HISS gives the interstitial N2 molecule in InGaZnO4 (amorphous, low density, 5.24 g/cm³) (averaged over sites adjacent to voids, EF at the CBM, relative to N2 gas) (remark: a learned potential made the glass; not checked against measurements; without dispersion) a formation energy in charge state 0 of 0.07 eV. rev-vdW-DF2 predicts that CH2C(O)CCHCHC on the (211) surface of rhodium (remark: this method missed its lab check) has a reaction energy to form it from the gases CH4, H2O and H2 of 5.42 eV.